{"formula": "TiPtS3O", "sg": "No. 8", "xc": "r2SCAN", "remark": "doubtful: the cell and its end members may not have kept one structure", "energy of mixing ΔE_mix (reference states: TiPtO4 and TiPtS4, both in space group I41md) [meV atom⁻¹]": 63.48}